Task: estimate the EAM (force field) result for FeAl (Pm-3m) (-1% uniaxial strain along [001]).
Answer: E$_{strain}$ 0.247 meV per atom and tension-positive uniaxial stress -0.620 GPa

Task: estimate the PBEsol result for rhombohedral gallium(III) phosphide (GaP) (R-3m, no. 166) (+2% (11-20) biaxial strain, out-of-plane dimension fixed).
Answer: E$_{strain}$ 9.647 meV per atom and direction-averaged in-plane stress σ$_{ip}$ (positive for tension) 3.660 GPa

Task: estimate the GFN1-xTB (tight binding) result for Ga3AlN4 (Cm) (-3% uniaxial strain along [001]).
Answer: E$_{strain}$ 5.275 meV per atom and tension-positive uniaxial stress -4.370 GPa

Q: What does PET-OMat-S (machine-learned potential) give for Hf2ZrNbO8 (Pmm2) (-1% biaxial strain in the (001) plane)?
A: The E$_{strain}$ is 3.818 meV per atom and the direction-averaged in-plane stress σ$_{ip}$ (positive for tension) is -5.522 GPa.

Q: What does PBEsol give for orthorhombic Ga$_2$PAs (Pmn2$_1$, no. 31) (ε_[010] = +2.4%, uniaxial)?
A: The E$_{strain}$ is 4.384 meV per atom and the tension-positive uniaxial stress is 2.805 GPa.

Task: estimate the rigid-ion Morse (force field) result for cubic nickel(II) oxide (NiO) (Fm-3m, no. 225) ((001) plane strained biaxially by +1%) (remark: not the ground state).
Answer: E$_{strain}$ 2.095 meV per atom and direction-averaged in-plane stress σ$_{ip}$ (positive for tension) 3.552 GPa

Q: What does r2SCAN+rVV10 give for Pb3S2Te (I4/mmm) (-1.5% uniaxial strain along [001])?
A: The E$_{strain}$ is 2.869 meV per atom and the tension-positive uniaxial stress is -2.179 GPa.

Task: estimate the PET-OMat-S (machine-learned potential) result for LaNiSnH2 (P63/mmc) (-3% uniaxial strain along [0001]).
Answer: E$_{strain}$ 3.804 meV per atom and tension-positive uniaxial stress -2.569 GPa

Q: What does PET-OMat-S (machine-learned potential) give for orthorhombic SnGeO$_4$ (Pmn2$_1$, no. 31) ((010) plane strained biaxially by +1%)?
A: The E$_{strain}$ is 2.122 meV per atom and the direction-averaged in-plane stress σ$_{ip}$ (positive for tension) is 2.998 GPa.

Q: What does LDA give for trigonal Sr-Mg-Bi compound SrMg$_2$Bi$_2$ (P-3m1, no. 164) (under uniaxial strain of +2.4% in the [11-20] direction, other dimensions fixed)?
A: The E$_{strain}$ is 4.117 meV per atom and the tension-positive uniaxial stress is 1.765 GPa.

Task: estimate the SevenNet-0 (machine-learned potential) result for trigonal Cd$_2$ZnS$_2$Se (P3m1, no. 156) (under uniaxial strain of +3.6% in the [11-20] direction, other dimensions fixed).
Answer: E$_{strain}$ 7.640 meV per atom and tension-positive uniaxial stress 2.640 GPa

Task: estimate the PBE result for double perovskite strontium gallium tantalate (Fm-3m, no. 225) ((110) plane strained biaxially by +1%).
Answer: E$_{strain}$ 2.489 meV per atom and direction-averaged in-plane stress σ$_{ip}$ (positive for tension) 3.090 GPa